HSE06 hybrid DFT run on tetrataenite (FeNi) finished: calculated electronic band gap = 0.00 eV
PET-MAD-S 1.6 (machine-learned potential) run on Ag2CdS4Si (100) in #121, 13.8 Å film finished: E_surf = 0.72 J m⁻²
HISS+SOC run on AsCs2F6Rb in #225 finished: calculated electronic band gap = 6.37 eV
r2SCAN+D3(BJ)-ATM run on AlNbO5Sr in #15, Sn_{Al} defect, 1 in 4 finished: cell spin magnetic moment = 1 μ_B, maximum atom-resolved spin moment = 0.105 μ_B